| compound | case | functional | remark | base-10 logarithm of the per-site forward rate constant in s⁻¹ at 200 °C and unit coverages | base-10 logarithm of the per-site forward rate constant in s⁻¹ at 300 °C and unit coverages | base-10 logarithm of the per-site forward rate constant in s⁻¹ at 400 °C and unit coverages |
|---|---|---|---|---|---|---|
| reaction IrCp(CO)2* + O* → IrCp(CO)* + CO2* on Ir(111) precovered with 5.0 O per nm² | in-plane cell area 1.61 nm² | harmonic transition-state theory on r2SCAN+rVV10//rev-vdW-DF2 | the same calculation in rev-vdW-DF2 missed its lab check on clean surfaces' barriers; an adsorbate's ring lies on the surface, and has nearly left its metal; may be too fast, as any rise to the separated fragments isn't counted | -6.3 | -2.8 | -0.3 |